rev-vdW-DF2 run on Pb3BiAuS5 [Cm] finished: cell volume per atom = 26 Å³/atom
r2SCAN+rVV10 run on Hg4Sn23 [I-43m, no. 217] finished: cell volume per atom = 32 Å³/atom